When AlRhSe3 (space group Pnma) (temperature: 300) is calculated with Boltzmann equation in PET-MAD, on a structure that the potential relaxed and DFT didn't, the mean lattice thermal conductivity at 300 K by the Boltzmann equation in a learned potential is 10.81 W/(m K), the lattice thermal conductivity in its best direction at 300 K by the Boltzmann equation in a learned potential is 22.65 W/(m K), the lattice thermal conductivity in its worst direction at 300 K by the Boltzmann equation in a learned potential is 4.80 W/(m K), the ratio of the best direction's lattice thermal conductivity to the worst's at 300 K by the Boltzmann equation in a learned potential is 4.72, the mean lattice thermal conductivity with one isotope of each element at 300 K by the Boltzmann equation in a learned potential is 11.35 W/(m K) and the mean width of the phonons, as a share of their frequency, at 300 K by the Boltzmann equation in a learned potential is 0.50 %.